Formula	Case	Theory	Remark	Result
aqueous cleavage of the Si-O bond of Si(OH)3-OH by NH2OH (by its O)	associative pathway, 3 additional explicit waters, etchant concentration 1 mol/L	r²SCAN-D4/SMD//B3LYP-D4	this method missed its lab check	Gibbs energy change ΔG for forming the prereaction complex from the separated reactants at 25 °C 9.8 kJ/mol; relative Gibbs energy of TS1 (Si-O formation, 25 °C, separated reactants taken as zero) 44.9 kJ/mol; ΔG of the first intermediate (adduct) vs. separated reactants at 25 °C 33.2 kJ/mol; G(TS2) − G(separated reactants) for H transfer at 25 °C 62.6 kJ/mol; Gibbs free energy of the second intermediate (adduct) relative to the separated reactants at 25 °C 63.6 kJ/mol; ΔG of the product complex vs. separated reactants (25 °C) 20.4 kJ/mol
the aqueous cleavage of the Si-Si bond of SiH2(SiH3)-SiH3 (a cluster model of silicon) by NH2O⁻	3 further explicit waters, etchant at 1 mol/L, associative path	ωB97M-V/C-PCM//B3LYP-D4	this method missed its lab check	Gibbs energy change ΔG for forming the prereaction complex from the separated reactants at 25 °C 21.1 kJ/mol; relative Gibbs energy of TS1 (Si-O formation, 25 °C, separated reactants taken as zero) 22.5 kJ/mol; ΔG of the first intermediate (adduct) vs. separated reactants at 25 °C 4.8 kJ/mol; relative Gibbs energy of TS2 (Si-Si cleavage, 25 °C, separated reactants = 0) 34.5 kJ/mol; Gibbs free energy of the second intermediate (bond cleaved, new group on the central atom) relative to the separated reactants at 25 °C 29.1 kJ/mol; Gibbs free energy change at 25 °C from the isolated reactants to the third transition state (transfer of hydrogen) 55.1 kJ/mol
Ge–H bond oxidation in GeH(GeH3)2-H (germanium cluster model) by aqueous Cl2	3 further explicit waters, etchant at 1 mol/L	ωB97M-V/SMD//B3LYP-D4	this method missed its lab check	Gibbs energy change ΔG for forming the prereaction complex from the separated reactants at 25 °C 35.4 kJ/mol; ΔG of the product complex vs. separated reactants (25 °C) -277.0 kJ/mol
aqueous cleavage of the Si-O bond of Si(OPO(OH)2)(OSiH3)2-OSiH3 (a cluster model of SiO2) by HF	associative pathway, 3 additional explicit waters, etchant concentration 1 mol/L	ωB97M-V/C-PCM//B3LYP-D4	this method missed its lab check	Gibbs energy change ΔG for forming the prereaction complex from the separated reactants at 25 °C -5.8 kJ/mol; first transition-state free energy with respect to infinitely separated reactants (silicon–fluorine bond formation and hydrogen transfer, 25 °C) 36.7 kJ/mol; ΔG of the first intermediate (adduct) vs. separated reactants at 25 °C 12.8 kJ/mol; G(TS2) − G(separated reactants) for H transfer at 25 °C 26.1 kJ/mol; Gibbs free energy of the second intermediate (adduct) relative to the separated reactants at 25 °C 22.1 kJ/mol; Gibbs free energy of TS3 (Si-O bond cleavage) relative to the separated reactants at 25 °C 24.2 kJ/mol
reaction Si(OSiH3)2(OH)-OSiH3 + HF + H3PO4 (aq, Si-O cleavage, SiO2 cluster model)	associative mechanism, 3 additional explicit waters, preformed etchant complex at 1 mol/L	PBE0-D3(BJ)/SMD//B3LYP-D4	this method missed its lab check	Gibbs energy change ΔG for forming the prereaction complex from the separated reactants at 25 °C 28.1 kJ/mol; relative Gibbs energy of TS1 (Si-F formation, 25 °C, separated reactants taken as zero) 66.0 kJ/mol; ΔG of the first intermediate (adduct) vs. separated reactants at 25 °C 46.4 kJ/mol; Gibbs free energy of the second intermediate (adduct) relative to the separated reactants at 25 °C 38.8 kJ/mol; Gibbs free energy of TS3 (Si-O bond cleavage) relative to the separated reactants at 25 °C 43.8 kJ/mol; ΔG of the product complex vs. separated reactants (25 °C) 19.2 kJ/mol
the aqueous cleavage of the Si-H bond of SiH(SiH3)2-H (a cluster model of silicon) by F⁻	4 further explicit waters, etchant at 1 mol/L, associative path	ωB97M-V/SMD//B3LYP-D4	this method missed its lab check	Gibbs energy change ΔG for forming the prereaction complex from the separated reactants at 25 °C 29.2 kJ/mol; relative Gibbs energy of TS1 (Si-F formation, 25 °C, separated reactants taken as zero) 68.5 kJ/mol; Gibbs free energy change for forming the intermediate adduct from the separated reactants at 25 °C 51.5 kJ/mol; ΔG(TS2, Si–H cleavage + H transfer) vs. separated reactants at 25 °C 112.0 kJ/mol; ΔG of the product complex vs. separated reactants (25 °C) -6.5 kJ/mol
hydrolytic cleavage of the silicon–carbon bond of the low-k organosilicate model compound Si(OSiH3)3-CH3 by H3O⁺ in aqueous acid	microsolvated by 3 additional H2O, c(etchant) = 1 mol/L, direct path without an adduct	ωB97M-V/SMD//B3LYP-D4	this method missed its lab check; probably too high, as the hydronium must stay beside the bond	Gibbs energy change ΔG for forming the prereaction complex from the separated reactants at 25 °C 42.4 kJ/mol; Gibbs energy of the transition state relative to the separated reactants (Si-O forms, Si-C breaks and 3 H transfers, 25 °C) 200.7 kJ/mol; ΔG of the product complex vs. separated reactants (25 °C) -38.9 kJ/mol
Cl⁻ attack on an Al(OH)2(H2O)-OAl(OH)2(H2O) cluster representing Al2O3 with Al–O bond rupture in aqueous medium	3 extra explicit H2O, [etchant] = 1 M, incoming ligand coordinates to the metal first	PBE0-D3(BJ)/SMD//B3LYP-D4	this method missed its lab check; includes the metal's uptake of water; the metal may hold too few waters; forms with a further bridge, which can be much lower, were left out	Gibbs energy change ΔG for forming the prereaction complex from the separated reactants at 25 °C -14.7 kJ/mol; relative Gibbs energy of TS1 (Al-Cl formation, 25 °C, separated reactants taken as zero) 8.1 kJ/mol; intermediate free energy referenced to the free reactants (bond not yet broken, entering group other than water bonded to the metal, 25 °C) -0.1 kJ/mol; Gibbs energy of the Al–O cleavage transition state (TS2) at 25 °C measured from the reactants at infinite separation 32.8 kJ/mol; ΔG of the product complex vs. separated reactants (25 °C) 11.1 kJ/mol
aqueous cleavage of the Si-N bond of Si(OH)2-NH in the ring Si(OH)2NH(SiH2NH)3 (a cluster model of silicon nitride) by water	microsolvated by 3 additional waters, in pure water, associative channel	PBE0-D3(BJ)/SMD//B3LYP-D4	this method missed its lab check	Gibbs energy change ΔG for forming the prereaction complex from the separated reactants at 25 °C 6.0 kJ/mol; relative Gibbs energy of TS1 (Si-O formation, 25 °C, separated reactants taken as zero) 65.1 kJ/mol; ΔG of the first intermediate (adduct) vs. separated reactants at 25 °C 61.1 kJ/mol; relative Gibbs energy of TS2 (3 H transfers, 25 °C, separated reactants = 0) 79.0 kJ/mol; Gibbs free energy of the second intermediate (adduct) relative to the separated reactants at 25 °C 42.1 kJ/mol; Gibbs free energy of TS3 (Si-N bond cleavage) relative to the separated reactants at 25 °C 44.0 kJ/mol
Si-Cl cleavage by HF2⁻(aq) in SiCl(OH)2-Cl	associative pathway, 3 additional explicit waters, etchant concentration 1 mol/L	ωB97M-V/SMD//B3LYP-D4	this method missed its lab check	Gibbs energy change ΔG for forming the prereaction complex from the separated reactants at 25 °C 1.6 kJ/mol; relative Gibbs energy of TS1 (Si-F formation, 25 °C, separated reactants taken as zero) 31.5 kJ/mol; Gibbs free energy change for forming the intermediate adduct from the separated reactants at 25 °C -20.3 kJ/mol; Gibbs energy of the Si–Cl cleavage transition state (TS2) at 25 °C measured from the reactants at infinite separation -15.3 kJ/mol; ΔG of the product complex vs. separated reactants (25 °C) -72.6 kJ/mol
the aqueous cleavage of the Si-N bond of Si(OH)3-N(SiH3)2 (a cluster model of silicon nitride) by HF with acetic acid	3 further explicit waters, etchant at 1 mol/L, its parts already together, associative path	LC-ωPBE-D3(BJ)/SMD//B3LYP-D4	this method missed its lab check	Gibbs energy change ΔG for forming the prereaction complex from the separated reactants at 25 °C 13.7 kJ/mol; relative Gibbs energy of TS1 (Si-F formation, 25 °C, separated reactants taken as zero) 59.1 kJ/mol; ΔG of the first intermediate (adduct) vs. separated reactants at 25 °C 31.1 kJ/mol; relative Gibbs energy of TS2 (2 H transfers, 25 °C, separated reactants = 0) 65.3 kJ/mol; Gibbs free energy of the second intermediate (adduct) relative to the separated reactants at 25 °C 14.6 kJ/mol; Gibbs free energy of TS3 (Si-N bond cleavage) relative to the separated reactants at 25 °C 25.7 kJ/mol
Zn(OH)(H2O)2-OIn(OH)2(H2O) + OH⁻ reaction in water (Zn-O cleavage, cluster model of In, Ga, Zn or Sn oxide, e.g. IGZO, ITO)	3 extra explicit H2O, [etchant] = 1 M, hydrolysis pathway	PBE0-D3(BJ)/SMD//B3LYP-D4	this method missed its lab check; includes the metal's uptake of water; the metal may hold too few waters; forms with a further bridge, which can be much lower, were left out	Gibbs energy change ΔG for forming the prereaction complex from the separated reactants at 25 °C -34.2 kJ/mol; Gibbs free energy of activation for Zn–O bond cleavage at 25 °C relative to the separated reactants 11.1 kJ/mol; ΔG of the product complex vs. separated reactants (25 °C) -20.1 kJ/mol
F⁻ attack on a Si(OH)3-OSiH3 cluster representing SiO2 with Si–O bond rupture in aqueous medium	associative pathway, 3 additional explicit waters, etchant concentration 1 mol/L	ωB97M-V/C-PCM//B3LYP-D4	this method missed its lab check	Gibbs energy change ΔG for forming the prereaction complex from the separated reactants at 25 °C 1.5 kJ/mol; relative Gibbs energy of TS1 (Si-F formation, 25 °C, separated reactants taken as zero) 31.1 kJ/mol; Gibbs free energy change for forming the intermediate adduct from the separated reactants at 25 °C 18.5 kJ/mol; Gibbs energy of the Si–O cleavage transition state (TS2) at 25 °C measured from the reactants at infinite separation 52.3 kJ/mol; ΔG of the product complex vs. separated reactants (25 °C) 17.1 kJ/mol
In-P bond oxidation in an aqueous medium with Cl2 as the oxidizing agent (InP represented by an In(OH)2(H2O)-PH2 cluster)	3 more waters included explicitly, 1 mol dm⁻³ etchant, oxidation proceeds stepwise	ωB97M-V/SMD//B3LYP-D4	this method missed its lab check; includes the metal's uptake of water; the metal may hold too few waters	Gibbs energy change ΔG for forming the prereaction complex from the separated reactants at 25 °C 7.8 kJ/mol; Gibbs energy of the intermediate relative to the separated reactants (with the bond whole and no new group other than water on the metal after the oxidant has split, 25 °C) -235.5 kJ/mol; Gibbs energy of the In–P cleavage transition state (TS2) at 25 °C measured from the reactants at infinite separation -231.8 kJ/mol; ΔG of the product complex vs. separated reactants (25 °C) -356.0 kJ/mol
B-O bond-breaking reaction in wet etching of borosilicate glass (modeled as a B(OH)2-OSi(OH)3 cluster) by aqueous H2SO4	associative mechanism, 3 additional explicit waters, preformed etchant complex at 1 mol/L	r²SCAN-D4/SMD//B3LYP-D4	this method missed its lab check	Gibbs energy change ΔG for forming the prereaction complex from the separated reactants at 25 °C 12.7 kJ/mol; free energy of TS1 with respect to the isolated reactants at 25 °C (B–O formation with 2 H transfers) 49.6 kJ/mol; ΔG of the first intermediate (adduct) vs. separated reactants at 25 °C 28.5 kJ/mol; relative Gibbs energy of TS2 (2 H transfers, 25 °C, separated reactants = 0) 40.5 kJ/mol; Gibbs free energy of the second intermediate (adduct) relative to the separated reactants at 25 °C 41.4 kJ/mol; Gibbs free energy of TS3 (B-O bond cleavage) relative to the separated reactants at 25 °C 55.8 kJ/mol
aqueous Si(OH)3-CH2SiH3 + HF reaction (Si-C cleavage, SiC or SiCO cluster model)	no further explicit waters, etchant at 1 mol/L, associative path	ωB97M-V/C-PCM//B3LYP-D4	this method missed its lab check	Gibbs energy change ΔG for forming the prereaction complex from the separated reactants at 25 °C 3.9 kJ/mol; first transition-state free energy with respect to infinitely separated reactants (silicon–fluorine bond formation and hydrogen transfer, 25 °C) 102.4 kJ/mol; Gibbs free energy change for forming the intermediate adduct from the separated reactants at 25 °C 58.2 kJ/mol; ΔG of TS2 vs. separated reactants (Si–C cleavage + H transfer, 25 °C) 159.4 kJ/mol; ΔG of the product complex vs. separated reactants (25 °C) -98.5 kJ/mol
the aqueous cleavage of the Si-N bond of Si(OH)2-NH in the ring Si(OH)2NH(SiH2NH) (a cluster model of silicon nitride) by H3PO4	3 further explicit waters, etchant at 1 mol/L, associative path	r²SCAN-D4/SMD//B3LYP-D4	this method missed its lab check	Gibbs energy change ΔG for forming the prereaction complex from the separated reactants at 25 °C -6.1 kJ/mol; Gibbs free energy change for forming the intermediate adduct from the separated reactants at 25 °C -58.1 kJ/mol; Gibbs energy of the Si–N cleavage transition state (TS2) at 25 °C measured from the reactants at infinite separation -55.8 kJ/mol; ΔG of the product complex vs. separated reactants (25 °C) -126.4 kJ/mol
aqueous oxidation of the Si-H bond of Si(AsH2)(SiH3)(OH)-H (a cluster model of silicon with arsenic) by H2O2	3 more waters included explicitly, 1 mol dm⁻³ etchant, oxidation proceeds stepwise	ωB97M-V/SMD//B3LYP-D4	this method missed its lab check	Gibbs energy change ΔG for forming the prereaction complex from the separated reactants at 25 °C 21.2 kJ/mol; Gibbs free energy change for forming the intermediate adduct from the separated reactants at 25 °C 72.2 kJ/mol; TS2 free energy relative to the sum of the isolated reactants (H-O forms as Si-H and O-O break with H transfer, T = 25 °C) 126.7 kJ/mol; ΔG of the product complex vs. separated reactants (25 °C) -422.2 kJ/mol
reaction of H3O⁺(aq) with the GeO2 model cluster GeCl2(OH)-OGeH3 that hydrolyzes the Ge–O bond	associative pathway, 3 additional explicit waters, etchant concentration 1 mol/L	ωB97M-V/SMD//B3LYP-D4	this method missed its lab check	Gibbs energy change ΔG for forming the prereaction complex from the separated reactants at 25 °C 31.5 kJ/mol; relative Gibbs energy of TS1 (Ge-O formation, 25 °C, separated reactants taken as zero) 50.7 kJ/mol; ΔG of the first intermediate (adduct) vs. separated reactants at 25 °C 50.6 kJ/mol; Gibbs free energy of the second intermediate (adduct) relative to the separated reactants at 25 °C 45.7 kJ/mol; Gibbs energy ΔG at 25 °C of the third intermediate (an adduct) referenced to infinitely separated reactants 41.3 kJ/mol; Gibbs free energy of the fourth transition state (Ge-O bond cleavage) relative to the separated reactants at 25 °C 57.9 kJ/mol
the aqueous cleavage of the Si-Sn bond of SiF3-SnH3 (a cluster model of SiGeSn) by OH⁻	3 further explicit waters, etchant at 1 mol/L, associative path	r²SCAN-D4/SMD//B3LYP-D4	this method missed its lab check	Gibbs energy change ΔG for forming the prereaction complex from the separated reactants at 25 °C 33.3 kJ/mol; ΔG of the first intermediate (adduct) vs. separated reactants at 25 °C -67.8 kJ/mol; Gibbs energy of the Si–Sn cleavage transition state (TS2) at 25 °C measured from the reactants at infinite separation -56.0 kJ/mol; Gibbs free energy of the second intermediate (bond cleaved, new group on the central atom) relative to the separated reactants at 25 °C -83.7 kJ/mol; free energy of the Si–O bond-forming transition state TS3 relative to the isolated reactants at 25 °C -76.5 kJ/mol; G(Int3) − G(separated reactants) at 25 °C (Int3: bond cleaved, new group on the centre) -92.2 kJ/mol
aqueous cleavage of the Si-Si bond of Si(SiH3)(CH3)(OH)-SiH3 (a cluster model of silicon with carbon) by water	+3 explicit H2O, pure H2O, direct, no adduct	ωB97M-V/SMD//B3LYP-D4	this method missed its lab check	Gibbs energy change ΔG for forming the prereaction complex from the separated reactants at 25 °C 13.1 kJ/mol; ΔG‡ relative to separated reactants at 25 °C (TS1: Si–O forming, Si–Si breaking, H transfer) 106.0 kJ/mol; relative Gibbs energy ΔG of the intermediate (bond cleaved, incoming group bound to the central atom, 25 °C, separated reactants as zero) 80.8 kJ/mol; ΔG of the product complex vs. separated reactants (25 °C) -90.8 kJ/mol
F⁻ attack in aqueous solution that breaks the Si–Si bond of SiF2-Si on a (100)-type edge of a ten-atom silicon cage passivated with hydrogen	associative pathway, 3 additional explicit waters, etchant concentration 1 mol/L	ωB97M-V/SMD//B3LYP-D4	this method missed its lab check	Gibbs energy change ΔG for forming the prereaction complex from the separated reactants at 25 °C 33.4 kJ/mol; ΔG of the first intermediate (adduct) vs. separated reactants at 25 °C -10.8 kJ/mol; Gibbs energy of the second transition state relative to the separated reactants (Si-O forms and Si-Si breaks, 25 °C) 31.5 kJ/mol; Gibbs free energy of the second intermediate (bond cleaved, new group on the central atom) relative to the separated reactants at 25 °C 20.0 kJ/mol; Gibbs free energy change at 25 °C from the isolated reactants to the third transition state (transfer of hydrogen) 23.6 kJ/mol; ΔG of the product complex vs. separated reactants (25 °C) -110.2 kJ/mol
the aqueous cleavage of the Ga-P bond of Ga(OH)2(H2O)-PH2 (a cluster model of GaP) by HF	3 further explicit waters, etchant at 1 mol/L, a path on which the metal first binds the new group	ωB97M-V/SMD//B3LYP-D4	this method missed its lab check; includes the metal's uptake of water; the metal may hold too few waters	Gibbs energy change ΔG for forming the prereaction complex from the separated reactants at 25 °C -11.1 kJ/mol; Gibbs energy of the first transition state relative to the separated reactants (Ga-F forms, Ga-O breaks and 3 H transfers, 25 °C) 21.9 kJ/mol; free energy of intermediate 1 (bond not yet cleaved, new ligand other than water bound to the metal) at 25 °C with respect to the separated reactants -31.8 kJ/mol; G(TS2) − G(separated reactants) for H transfer at 25 °C 43.9 kJ/mol; Gibbs energy of the 2nd intermediate with respect to the infinitely separated reactants at 25 °C (bond retained, new group other than water coordinated to the metal) -14.0 kJ/mol; ΔG of the product complex vs. separated reactants (25 °C) -30.6 kJ/mol
the aqueous cleavage of the Si-Si bond of Si(SiH3)(OH)2-SiH3 (a cluster model of silicon) by HF with HCl	3 further explicit waters, etchant at 1 mol/L, its parts already together, associative path	r²SCAN-D4/SMD//B3LYP-D4	this method missed its lab check	Gibbs energy change ΔG for forming the prereaction complex from the separated reactants at 25 °C 13.0 kJ/mol; first transition-state free energy with respect to infinitely separated reactants (silicon–fluorine bond formation and hydrogen transfer, 25 °C) 63.7 kJ/mol; Gibbs free energy change for forming the intermediate adduct from the separated reactants at 25 °C 56.0 kJ/mol; free energy of the second transition state (Si–Si bond breaking, 2 hydrogen transfers) with respect to the isolated reactants at 25 °C 87.0 kJ/mol; ΔG of the product complex vs. separated reactants (25 °C) -103.3 kJ/mol
aqueous-phase scission of the indium–phosphorus bond in In(OH)2(H2O)-PH2 (a molecular model for InP) by HBr	microsolvated by 3 additional H2O, c(preassociated etchant) = 1 mol/L, entering ligand first adds to the metal center	ωB97M-V/SMD//B3LYP-D4	this method missed its lab check; includes the metal's uptake of water; the metal may hold too few waters	Gibbs energy change ΔG for forming the prereaction complex from the separated reactants at 25 °C -56.1 kJ/mol; relative Gibbs energy of TS1 (In-Br formation, 25 °C, separated reactants taken as zero) -36.9 kJ/mol; intermediate free energy referenced to the free reactants (bond not yet broken, entering group other than water bonded to the metal, 25 °C) -64.0 kJ/mol; Gibbs energy of the second transition state relative to the separated reactants (In-O forms, In-P breaks and H transfer, 25 °C) 56.5 kJ/mol; ΔG of the product complex vs. separated reactants (25 °C) -40.2 kJ/mol
Si–C acid hydrolysis by H3O⁺(aq) in SiC or SiCO modeled as a Si(OH)3-CH2SiH3 cluster	no further explicit waters, etchant at 1 mol/L, direct path with no adduct	DLPNO-CCSD(T)/CBS//B3LYP-D4 plus ωB97M-V/SMD solvation	this method missed its lab check; with so few waters the separated reactants lie too high, so the etchant seems too reactive	Gibbs energy change ΔG for forming the prereaction complex from the separated reactants at 25 °C -0.4 kJ/mol; relative Gibbs free energy of transition state 1 (H transfer, 25 °C, separated reactants = 0) 128.6 kJ/mol; ΔG(INT) vs. separated reactants (bond intact, 25 °C) 88.6 kJ/mol; Gibbs energy of the second transition state relative to the separated reactants (Si-O forms and Si-C breaks, 25 °C) 98.0 kJ/mol; ΔG of the product complex vs. separated reactants (25 °C) -28.5 kJ/mol
Ge–H bond oxidation in GeH(GeH3)2-H (germanium cluster model) by aqueous H2SO5	concerted oxidation pathway, 3 extra explicit waters, 1 mol L⁻¹ pre-associated etchant	r²SCAN-D4/SMD//B3LYP-D4	this method missed its lab check	Gibbs energy change ΔG for forming the prereaction complex from the separated reactants at 25 °C 26.7 kJ/mol; Gibbs energy of activation Δ‡G at 25 °C referenced to the separated reactants (Ge–O and H–O bond making, Ge–H and O–O bond breaking) 62.1 kJ/mol; ΔG of the product complex vs. separated reactants (25 °C) -357.4 kJ/mol
cleavage of the Y–O bond by H2O2 (O–O bond retained) in water for the Y(OH)F(H2O)-OY(OH)2(H2O) cluster model of Y2O3	3 extra explicit H2O, [etchant] = 1 M, incoming ligand coordinates to the metal first	r²SCAN-D4/SMD//B3LYP-D4	this method missed its lab check; includes the metal's uptake of water; the metal may hold too few waters; forms with a further bridge, which can be much lower, were left out	Gibbs energy change ΔG for forming the prereaction complex from the separated reactants at 25 °C -66.0 kJ/mol; first transition-state free energy with respect to infinitely separated reactants (yttrium–oxygen bond formation and hydrogen transfer, 25 °C) -53.6 kJ/mol; intermediate free energy referenced to the free reactants (bond not yet broken, entering group other than water bonded to the metal, 25 °C) -96.9 kJ/mol; Gibbs energy of the Y–O cleavage transition state (TS2) at 25 °C measured from the reactants at infinite separation -64.3 kJ/mol; ΔG of the product complex vs. separated reactants (25 °C) -73.1 kJ/mol
the aqueous cleavage of the Si-C bond of Si(OH)3-C2H5 (a cluster model of a low-k film, as made or after a plasma) by HF	3 further explicit waters, etchant at 1 mol/L, associative path	DLPNO-CCSD(T)/CBS//B3LYP-D4 plus ωB97M-V/SMD solvation	this method missed its lab check	Gibbs energy change ΔG for forming the prereaction complex from the separated reactants at 25 °C 24.4 kJ/mol; first transition-state free energy with respect to infinitely separated reactants (silicon–fluorine bond formation and hydrogen transfer, 25 °C) 82.6 kJ/mol; Gibbs free energy change for forming the intermediate adduct from the separated reactants at 25 °C 71.9 kJ/mol; ΔG of TS2 vs. separated reactants (Si–C cleavage + H transfer, 25 °C) 171.3 kJ/mol; ΔG of the product complex vs. separated reactants (25 °C) -105.3 kJ/mol
NH3-aided reaction of liquid water with Si(SiH3)3-Br (a cluster model of silicon after a halogen etch) that breaks the Si-Br bond	microsolvated by 3 additional H2O, c(etchant) = 1 mol/L, direct path without an adduct	ωB97M-V/C-PCM//B3LYP-D4	this method missed its lab check	Gibbs energy change ΔG for forming the prereaction complex from the separated reactants at 25 °C 31.4 kJ/mol; ΔG of the product complex vs. separated reactants (25 °C) -51.4 kJ/mol
SiF-Si bond cleavage on model Si(100) (under the dimer of a Si9 cage, H caps, etchant: HF2⁻, solvent: water)	associative pathway, 3 additional explicit waters, etchant concentration 1 mol/L	PBE0-D3(BJ)/SMD//B3LYP-D4	this method missed its lab check	Gibbs energy change ΔG for forming the prereaction complex from the separated reactants at 25 °C 28.3 kJ/mol; relative Gibbs energy of TS1 (Si-F formation, 25 °C, separated reactants taken as zero) 52.2 kJ/mol; ΔG of the first intermediate (adduct) vs. separated reactants at 25 °C 35.8 kJ/mol; Gibbs free energy of the second intermediate (bond cleaved, new group on the central atom) relative to the separated reactants at 25 °C 71.3 kJ/mol; G(Int3) − G(separated reactants) at 25 °C (Int3: bond cleaved, new group on the centre) 66.8 kJ/mol; ΔG of the product complex vs. separated reactants (25 °C) -62.5 kJ/mol
breaking of the Si-Ge bond in a cluster model of SiGe, Si(OH)3-GeH3, on reaction with OH⁻ in the aqueous phase	associative pathway, 3 additional explicit waters, etchant concentration 1 mol/L	ωB97M-V/C-PCM//B3LYP-D4	this method missed its lab check	Gibbs energy change ΔG for forming the prereaction complex from the separated reactants at 25 °C -24.7 kJ/mol; first transition-state free energy with respect to infinitely separated reactants (silicon–oxygen bond formation and hydrogen transfer, 25 °C) 29.1 kJ/mol; ΔG of the first intermediate (adduct) vs. separated reactants at 25 °C -2.8 kJ/mol; Gibbs energy of the Si–Ge cleavage transition state (TS2) at 25 °C measured from the reactants at infinite separation -4.8 kJ/mol; Gibbs free energy of the second intermediate (bond cleaved, new group on the central atom) relative to the separated reactants at 25 °C -56.7 kJ/mol; Gibbs free energy change at 25 °C from the isolated reactants to the third transition state (transfer of hydrogen) -35.8 kJ/mol